Simulation summary

compound  system  functional  remark  result
NH/Ir(100)  -  optB88-vdW//rev-vdW-DF2  the same calculation in rev-vdW-DF2 missed its lab check  formation energy (reference species: NH₃(g), H₂(g)) -0.24 eV
Ta–F bond cleavage in TaF* on Al-terminated Al₃Ta(110) precovered to 9.3 C per nm²  surface cell area 1.4 nm²  harmonic transition-state theory on optB88-vdW//rev-vdW-DF2  the same calculation in rev-vdW-DF2 missed its lab check on clean surfaces' barriers; the surface itself rearranges; the layer rearranges into a lower form than its reference; the layer has a lower arrangement that the search missed; the barrier may be too high, as the path starts above the reactants' lowest state; the saddle has no imaginary mode on a rigid slab; counts from the reactant's rearranged layer; the top may be too high, as its layer is in a higher form than the reactant's; the search may have missed a lower arrangement of the layer; may include a further rebuilding of the surface; the barrier may be too low, as DFT didn't follow the whole path  log10 kb (s⁻¹ per site, unit coverages) at 300 °C -7.7